First-principles data

fluorinated α-Al2O3(1-102) slab with a terminal F density of 8.2 nm⁻² and a bridging F density of 8.2 nm⁻², etch step *AlF + *O + HF(g) + HF(g) → *AlF-F + *O-H + HF(g), where F is shared with Al (HF splitting its H-F bond over AlF and O, with a second HF as the proton's relay), at a site with one Al that starts bonded to O at 1.83, O at 1.85, O at 1.88, O at 1.94, O at 2.00 and F at 1.93 Å, 1.22 nm² cell by r2SCAN+rVV10 (remark: the saddle covers only a later part of the step; the surface is metastable, as it has a lower form; so low a frequency is only rough) => lower limit on the imaginary-mode frequency ν_i at the saddle point 70 cm^-1
amorphous form of Ga2O3, O atom (bonded to 3 Ga; 2.68 Å from the defect) at interstitial H (charge -1; as a hydroxyl; nearest metals Ga at 2.4 Å, Ga at 2.4 Å, Ga at 2.6 Å, Ga at 2.6 Å and Ga at 2.6 Å) by LAK on r2SCAN geometries (remark: such values missed their lab check; a learned potential made the glass; metals trap two of the electrons; includes a lasting rearrangement of the glass) => C_Q(¹⁷O) 4.78 MHz
MeCp-covered Ir(100), 1.86 nm² cell by r2SCAN+rVV10//rev-vdW-DF2 (remark: not checked against measurements) => average formation energy per adsorbed species at 0.5 per square nanometre, relative to CH4 and H2 in the gas phase 3.70 eV, average formation energy per adsorbed species at 1.1 per square nanometre, relative to CH4 and H2 in the gas phase 3.76 eV, average formation energy per adsorbed species at 1.6 per square nanometre, relative to CH4 and H2 in the gas phase 3.81 eV, average formation energy per adsorbed species at 2.1 per square nanometre, relative to CH4 and H2 in the gas phase 3.87 eV, average formation energy per adsorbed species at 2.7 per square nanometre, relative to CH4 and H2 in the gas phase 3.95 eV
oxygen vacancy in amorphous indium–zinc oxide (In:Zn atomic ratio 5:1), mean over 7 sites with 3 In around the O site, Fermi level at the conduction band minimum, against ½O2 by HSE (remark: a learned potential made the glass; not checked against measurements) => defect formation energy E^f[X^q] for q = +2 2.00 eV
ordered In0.75Al0.25As [P-43m, no. 215], Rh atom occupying an In lattice site (RhIn), an ordered alloy by G₀W₀@r2SCAN + r2SCAN+rVV10 relaxation energies (remark: spin-orbit coupling matters here, and is left out; less sure for a partly filled d or f shell; a charge may not be stable; not converged with the cell's size; not checked against measurements) => ε(+/2+) − E_v 0.15 eV
bare GaAs(110), etch step *Ga + *AsH2 + HCl(g) → *Ga-Cl + AsH3(g) (HCl turning AsH2 into AsH3; once the site has reacted with 2 HCl), 1.35 nm² cell by transition-state theory on HSE06-D3(BJ)//r2SCAN+rVV10 (remark: not checked against measurements; a lower path may exist; the products lie above the transition state) => decadic logarithm of the barrier-crossing frequency per vacant site in s⁻¹ from the gas at 1 Torr and 25 °C -1.7, decadic logarithm of the barrier-crossing frequency per vacant site in s⁻¹ from the gas at 1 Torr and 250 °C 0.3, decadic logarithm of the barrier-crossing frequency per vacant site in s⁻¹ from the gas at 1 Torr and 600 °C 1.6, common logarithm of the rate coefficient in s⁻¹ for crossing the barrier from the adsorbed state at 25 °C -1.0, common logarithm of the rate coefficient in s⁻¹ for crossing the barrier from the adsorbed state at 250 °C 5.0, common logarithm of the rate coefficient in s⁻¹ for crossing the barrier from the adsorbed state at 600 °C 8.2
shorted metal-ferroelectric-metal structure of Pca2_1 Hf0.5Zr0.5O2(001) with Ta-terminated TaN(111) as top and bottom electrodes, 8 cation planes thick, ordered alloy, rock-salt TaN strained to fit the film, abrupt single-domain model, polarization counted from cubic fluorite, with 1/2 O removed and 1/2 F added for each outermost cation at its top interface, polarized away from the top interface, planes counted from the interface that the polarization points away from by r2SCAN+rVV10 (remark: not checked against measurements) => N(E_F) in cation plane 7 0.0068 per eV per cation, N(E_F) in cation plane 8 0.14 per eV per cation
Ru(10-10) whose terrace holds 1.1 Cl atoms per nm², etch step *RuOCl2 + *Cl → RuOCl3(g) (the Ru is an adatom, and takes Cl from the terrace), 0.92 nm² cell by rev-vdW-DF2//r2SCAN+rVV10 (remark: not checked against measurements; its electronic state is in doubt; r2SCAN+rVV10's magnetism here may be an artefact) => kinetic barrier 0.54 eV, activation energy of the reverse reaction, measured from the adsorbed products 0.11 eV